DFT results

Calculations on decohesion at a (100) layer of interstitial nitrogen atoms in Mo in Im$\bar{3}$m, no. 229 (N coverage 2.52 atoms nm⁻² or 1 per 4 primitive 1×1 cells, no net cell charge, cleavage through a 1.58 Å interlayer gap) with r2SCAN (remark: r2SCAN probably overstates the clean faces' magnetism) yield an unrelaxed separation energy at an opening displacement of 2.2 Å of 5.745 J m-2 and a rigid separation energy in the large-separation limit of 6.749 J m-2.
With ωB97M-V/SMD//B3LYP-D4, we obtain for the aqueous cleavage of the Zn-O bond of Zn(OH)(H2O)2-OSn(OH)3 (a cluster model of an oxide of In, Ga, Zn or Sn, such as IGZO or ITO) by H3PO4 (3 further explicit waters, etchant at 1 mol/L, a path on which the metal first binds the new group) (remark: this method missed its lab check; includes the metal's uptake of water; the metal may hold too few waters; forms with a further bridge, which can be much lower, were left out) a reactant-complex free energy at 25 °C, referenced to the free reactants of -132.5 kJ mol⁻¹, a Gibbs free energy of the intermediate (bond intact, new non-water ligand on the metal) relative to the separated reactants at 25 °C of -140.5 kJ mol⁻¹, a Gibbs free energy of TS2 (Zn–O bond cleavage) relative to the separated reactants at 25 °C of -124.0 kJ mol⁻¹ and a product-complex free energy at 25 °C, referenced to the free reactants of -127.5 kJ mol⁻¹.
Calculations on the reaction H2* → 2 H* on Ir(111) precovered with 7.8 Cl per nm² (1.03 nm² cell) with rev-vdW-DF2 (remark: this method missed its lab check on clean surfaces' barriers; the search may have missed a lower arrangement of the layer; no saddle was found on the path) yield a proposed-path barrier height above the adsorbed initial state of 0.15 eV, a proposed-path peak energy vs. separately adsorbed products of 0.27 eV and an E$_{max}$ of the proposed path vs. gas-phase reactant of -0.06 eV.
Calculations on the reaction SiIOH* → OH* + SiI* on Si-terminated Mo5Si3(110) with harmonic transition-state theory on r2SCAN+rVV10//rev-vdW-DF2 (remark: the same calculation in rev-vdW-DF2 missed its lab check on barriers; the barrier may be too low, as DFT didn't follow the whole path) yield a log10 of the forward rate coefficient in s⁻¹ at 200 °C of 2.8, a log10 of the forward rate coefficient in s⁻¹ at 300 °C of 4.4, a log10 of the forward rate coefficient in s⁻¹ at 400 °C of 5.6 and a lg(k$_{rev}$/s⁻¹) at 300 °C, site-normalised, unit coverages of 6.1.
Calculations on gaseous Ru(C16H20) (C16H20 has SMILES CC(C)(c1ccc[cH-]1)C(C)(C)c1ccc[cH-]1) (from the P21/c structure with 12 formula units per primitive unit cell) with rev-vdW-DF2 yield a μ of 1.34 D and an average length of the Ru–C bonds of 2.173 Å.
Calculations on the reaction S-S + H2O → S-OH + H-S of one molecule with one S-S bond in vitreous GeS$_{2}$ (one 2.05 Å bond taken as representative, with the attacked S bonded to 1 S and 1 Ge and the leaving S bonded to 1 S and 1 Ge at an angle of 101° to the bond) with r2SCAN+rVV10 (remark: a learned potential made the glass) yield a ZPE correction to the energy of the unreacted molecule next to the bond (relative to the free gas and bare glass) of 0.06 eV and a ZPE correction to ΔE$_{rxn}$ (relative to the separated gas molecule and glass) of 0.02 eV.
Calculations on a nearest-neighbor $\mathrm{Li_{Ga}}$–$\mathrm{Zr_{Ga}}$ pair in β-Ga$_{2}$O$_{3}$ in C2/m, no. 12 (charge +1, spin 1, on the Ga site with 4 O at a mean 1.84 Å and the Ga site with 6 O at a mean 2.00 Å, about C1 symmetry, nucleus: Li with 4 O at 1.82 to 1.95 Å, part of the defect, 1.95 Å from the atom with the most spin) with PBEsol on HSE06 geometries yield a ⁷Li isotropic hyperfine coupling constant of -2.73 MHz, an axial component b of the ⁷Li hyperfine tensor (A∥ = A$_{iso}$ + 2b) of -1.07 MHz, an e²qQ/h for ⁷Li of 0.10 MHz and an atomic spin population (Voronoi partitioning) of -0.005 electrons.
Calculations on an O atom (bonded to 2 In and 1 Ga; 3.78 Å from the defect) at interstitial H (charge -1; as a hydroxyl; nearest metals Ga at 2.3 Å, Zn at 2.6 Å, Ga at 2.6 Å, In at 2.8 Å and Zn at 2.9 Å) in amorphous In-Ga-Zn oxide (In:Ga:Zn = 1:4:1) with r2SCAN (remark: not checked against measurements; a learned potential made the glass; metals trap two of the electrons, and in HSE06 such forms are almost never as stable as charge +1; includes a lasting rearrangement of the glass; without the cell's charged background, about 0.2 eV higher per unit of positive charge; with the core hole its sign may differ) yield an O 1s binding energy shift in the initial-state approximation, relative to the O mean in the pristine film of -0.29 eV and an initial-state oxygen 1s core-electron binding energy minus that of the same atom without the defect of -0.16 eV.
Calculations on a Zn atom (bonded to 3 O; to 4 O without the defect; 2.25 Å from the defect) at an O vacancy holding two H (charge +2; as one H on metal and a hydroxyl; the missing O was bonded to 4 Zn; nearest metals Zn at 1.9 Å, Zn at 1.9 Å, Zn at 2.3 Å, Zn at 2.9 Å and Zn at 3.1 Å) in amorphous gallium-zinc oxide (1:5 Ga:Zn) with HSE06 on r2SCAN geometries (remark: such values missed their lab check; a learned potential made the glass) yield a nuclear quadrupole coupling constant C_Q of ⁶⁷Zn of 52.3 MHz.
With r2SCAN on HSE06 geometries, we obtain for vanadium on the Ge site in argutite (GeO$_{2}$) (charge -1, spin 1, about D2h symmetry, nucleus: O with 3 Ge at 1.87 to 1.92 Å, 3.94 Å from the atom with the most spin, mean of 8 alike) a quadrupolar coupling constant χ of oxygen-17 of 7.78 MHz and an atomic spin population (Voronoi partitioning) of 0.001 electrons.
With PBEsol, we obtain for the band of the symmetric C-H stretch of CH3 bonded to O (3 modes per cell) at the reacting site before the step O-Hf(OMe)3* + H2O → O-Hf(OH)(OMe)2* + MeOH (earlier: Hf(OMe)4 monomer binds at O-H and loses OMe as MeOH) on α-cristobalite SiO$_{2}$(101) slab bearing 4.9 single silanols (≡Si-OH) per square nanometer of surface (1.6 nm² supercell) (remark: not checked against measurements) an IR intensity per cell from the dynamic dipole normal to the surface of 92 km/mol.
Calculations on an ordinary near-interfacial Si–Si bond in a SiO$_{2}$-on-Si$_{0.5}$Ge$_{0.5}$(001) stack (Si$_{0.5}$Ge$_{0.5}$ strained to a$_{∥}$ = a_Si) (1.6 Å into the Si0.5Ge0.5 from interface 1, total charge 0, reaction: Si-Si + HCl → Si-Cl + H-Si) with r2SCAN+rVV10 (remark: one path at one site in one model; more than one step, with one saddle converged; not checked against measurements) yield a forward energy barrier of 1.32 eV and a reverse reaction barrier of 0.82 eV.
Calculations on the Ag_6 cluster supported on bare rutile TiO$_{2}$(110) (most stable of the structures adsorbed flat) with r2SCAN+rVV10 (remark: the program warned about an electronic state; depends on the slab's thickness) yield a min. d(Ag–Ag), intracluster of 2.65 Å, a distance to the nearest surface O atom of 2.29 Å, a cluster net charge from Bader analysis of 1.42 e, a net Hirshfeld spin moment of the cluster of 0.0 Bohr magnetons and a binding energy of the cluster to the surface, relative to the free cluster in the same frozen geometry (positive if bound) of 4.32 eV.
With optB86b-vdW on r2SCAN geometries, we obtain for zinc impurity atoms dissolved in ZrB$_{2}$ in P6/mmm, no. 191 (chemical potentials bounded by the elemental phases or spontaneous vacancy formation, competing compounds not considered) (remark: the same calculation in r2SCAN missed its lab check; may not be converged with the cell's size; this route is in doubt) a Q (V_Zr mechanism, equilibrium, Zr-rich, from the most stable site) of 13.29 eV and an equilibrium activation energy for diffusion by the Zr vacancy mechanism, relative to its most stable site (B-rich limit) of 6.81 eV.
Calculations on the reaction CH$_{3}$CH$_{2}$OH* → CH$_{2}$CH$_{2}$OH* + H* on Ru(0001) precovered with 1.3 DMPD per nm² (1.59 nm² cell, dmpd: 2,4-dimethylpentadienyl) with harmonic transition-state theory on rev-vdW-DF2 (remark: this method missed its lab check on clean surfaces' barriers) yield a log10 of the forward rate coefficient in s⁻¹ at 200 °C of 6.5, a log10 of the forward rate coefficient in s⁻¹ at 300 °C of 7.5, a log10 of the forward rate coefficient in s⁻¹ at 400 °C of 8.2 and a lg(k$_{rev}$/s⁻¹) at 300 °C, site-normalised, unit coverages of 6.0.
Calculations on Hf$_{0.5}$Zr$_{0.5}$O$_{2}$ (polar orthorhombic, No. 29) doped with Si and Ce on 3.12% and 3.12% of the cation sites respectively (stress-free, one Hf$_{15}$Zr$_{15}$SiCeO$_{64}$ SQS, monodomain, 1 = long axis, 3 = polarization direction with fluorite as the nonpolar reference) with r2SCAN+rVV10 (remark: not checked against measurements) yield an elastic stiffness C$_{11}$ of 381 GPa, an elastic stiffness C$_{22}$ of 385 GPa, an elastic stiffness C$_{33}$ of 369 GPa, an elastic stiffness C$_{23}$ of 131 GPa, an elastic stiffness C$_{13}$ of 115 GPa and an elastic stiffness C$_{12}$ of 150 GPa.
With RPBE on r2SCAN geometries, we obtain for vacancy-assisted Nb migration in Al$_{2}$Pt in Fm$\bar{3}$m, no. 225 (substitutional on the Al site, paired with V_Al) (remark: not checked against measurements; activation energies built on it missed their lab check) an activation energy for migration in three dimensions of 1.13 eV and a maximum saddle-point energy of the dopant-moving jumps, with the lowest dopant–vacancy pair as zero of 1.13 eV.
Calculations on GaN (wurtzite), Mg content 16.7% and Ti content 16.7% of cation sites ((0001)-oriented film at -2% epitaxial strain, biaxial, one Ga$_{32}$Mg$_{8}$Ti$_{8}$N$_{48}$ special quasirandom structure, uniform switching through the hexagonal layered (h-BN-type) phase) with r2SCAN (remark: not checked against measurements) yield a ferroelectric switching energy barrier of 490.0 meV per formula unit, a reaction energy of polarization switching, E$_{final}$ − E$_{initial}$, without dopant rearrangement of 1.5 meV per formula unit and a spontaneous polarization P$_{s}$ (half the switched charge along c) of 135.4 μC/cm2.
With HISS, we obtain for N on Si's site near the interface of pseudomorphic Si0.75Ge0.25 on Si(001) (in the Si$_{0.75}$Ge$_{0.25}$, 3.1 Å away from interface 1) (remark: one site in one model; the same calculation in HSE06 missed its lab check) a trap energy E$_{T}$ − E$_{V}$ for the +1/0 transition, with respect to the Si$_{0.75}$Ge$_{0.25}$ valence band of 0.12 eV and a trap energy E$_{T}$ − E$_{V}$ for the 0/-1 transition, with respect to the Si$_{0.75}$Ge$_{0.25}$ valence band of 0.89 eV.
With r2SCAN+rVV10, we obtain for a free-standing rutile (P42/mnm) TiO$_{2}$(110) slab with 6 cation layers (2 Sm_Ti and 1 V_O in a bare 2×1 cell of 38 Å², dopants in the first subsurface cation layer) (remark: not checked against measurements) a solution energy (taking up bixbyite Sm2O3 and giving off rutile TiO2) of 0.543 eV per Sm and a dopant-induced shift in the vacuum-level step ΔE$_{vac}$ (dopant side minus far side) of 0.28 eV.
With optB86b-vdW on r2SCAN geometries, we obtain for vacancy-assisted Na migration in Ti$_{3}$SiC$_{2}$ in P6$_{3}$/mmc, no. 194 (substitutional on the Si site, paired with V_Si) (remark: the same calculation in r2SCAN missed its lab check) an extrinsic diffusion activation energy (fixed vacancy concentration) of 0.94 eV.
With r2SCAN+rVV10, we obtain for a C atom (in C3H9OSi; bonded to 3 H and Si; C-Si 1.86 Å; one of 2 alike) of reacted SiMe3(OH) (split into C3H9OSi (on Hf) and H (on O)) on clean m-HfO$_{2}$($\bar{1}$11) (adsorbed at an areal density of 0.76/nm²) (remark: other products may be lower) a C–H bond length of 1.09 Å and a Δz above the uppermost heavy atom of the adsorbate-free surface of 2.8 Å.
With PBEsol, we obtain for $\mathrm{Mn_{i}}$ diffusion in ZrSiO$_{4}$ in I4$_{1}$/amd, no. 141 (path: the lowest for long-range travel along one line, charge +3) (remark: not checked against measurements) a migration barrier of 0.62 eV and a ΔV$_{m}$ (> 0 if the migration barrier rises under compression) of 0.7 Å^3.
Calculations on P on N's site next to interstitial N in wurtzite GaN in P63mc (charge 0, spin 1/2, about Cs symmetry, nucleus: P with 1 N at 1.61 Å and 4 Ga at 2.17 to 2.67 Å, part of the defect and with the most spin) with HSE06 yield an atomic spin population (Voronoi partitioning) of 0.596 electrons, a spin-up minus spin-down s occupation in the atom's PAW sphere of 0.013 electrons, a p contribution to the site's PAW-sphere spin magnetisation of 0.318 electrons and a d-projected spin magnetization within the atom's PAW sphere of 0.008 electrons.